First-principles data

| compound | symmetry | method | mean distance from the Ti site to its 11 nearest neighbours [Å] |
|---|---|---|---|
| TiPtPd2Ge2 | P2/m | PBE | 2.814 |